{"compound": "FeSe2O5", "space_group": "C2/c", "method": "r²SCAN+U", "Fe 3d PDOS per atom integrated over occupied states": 6.1, "barycentre of the filled part of the Fe 3d band referenced to the valence band edge Ev [eV]": -3.37, "Se 4p PDOS per atom integrated over occupied states": 2.0, "barycentre of the filled part of the Se 4p band referenced to the valence band edge Ev [eV]": -6.37, "O 2p PDOS per atom integrated over occupied states": 4.8, "barycentre of the filled part of the O 2p band referenced to the valence band edge Ev [eV]": -4.40}